Simulation summary

* Fe6Ga2Al in C2/m, pair: Fe Ga: PET-OMATPES, in a cluster expansion on structures that the potential relaxed and DFT didn't ordering energy from an MLIP-based cluster expansion 82 meV/atom